Calculated properties

Compound, Space group, Method, Remark, Result
AuMgCsSe2, Cmme, PBEsol, -, ω_max(Γ) of the simulation cell 327.1 cm⁻¹
Sn6Se2TeS3, C2, r2SCAN, "doubtful: the cells may differ in a second way, such as a distortion that only some of them made, so their differences needn't come from the stated change", ω_max(Γ) of the simulation cell 210.6 cm⁻¹
Mg2SnGeO6, C2/m, r2SCAN+D3(BJ), -, ω_max(Γ) of the simulation cell 725.0 cm⁻¹
GaAlIn2N3As, Pm, PET-OMAD-S (machine-learned potential), -, ω_max(Γ) of the simulation cell 631.2 cm⁻¹; In2Al2N3As–In2Ga2N3As mixing energy (Pm endmembers as reference) -4.004 meV/atom
Sn3HfO8, P2, r2SCAN, -, ω_max(Γ) of the simulation cell 753.0 cm⁻¹; SnO2–HfO2 mixing energy (Pbcn endmembers as reference) 9.752 meV/atom
Cd6TeS4Se, Cm, PBEsol, -, ω_max(Γ) of the simulation cell 285.8 cm⁻¹; Cd6S5Se–Cd6Te5Se mixing energy (P31m endmembers as reference) 8.089 meV/atom
CdZn3Be2Se3STe2, P1, r2SCAN, -, ω_max(Γ) of the simulation cell 488.2 cm⁻¹; Be2Zn3CdSe4Te2–Be2Zn3CdS4Te2 mixing energy (P1 endmembers as reference) 2.007 meV/atom
galena (PbS), -, r2SCAN+rVV10, -, ω_max(Γ) of the simulation cell 240.2 cm⁻¹
Sn2Zn2PAs3, C2, HSE06, -, ω_max(Γ) of the simulation cell 330.6 cm⁻¹
ZnCd2Se2Te, I-4m2, PBEsol, -, ω_max(Γ) of the simulation cell 192.7 cm⁻¹
AuLiF2, R-3m, r2SCAN, -, ω_max(Γ) of the simulation cell 497.0 cm⁻¹
Ag3YP, P4mm, PET-MAD-S 1.6 (machine-learned potential), -, ω_max(Γ) of the simulation cell 289.1 cm⁻¹
Rb4HICl2, Cmmm, r2SCAN, -, ω_max(Γ) of the simulation cell 508.6 cm⁻¹
Rb2KNa3F6, C2, PBEsol, -, ω_max(Γ) of the simulation cell 356.8 cm⁻¹
Al2SbBi, P-4m2, PBEsol, -, ω_max(Γ) of the simulation cell 323.9 cm⁻¹
Sc2Rb2F4BrCl3, I4mm, r2SCAN+D3(BJ), -, ω_max(Γ) of the simulation cell 583.5 cm⁻¹; RbScF2Cl2–RbScF2Br2 mixing energy (P4/mmm endmembers as reference) 2.068 meV/atom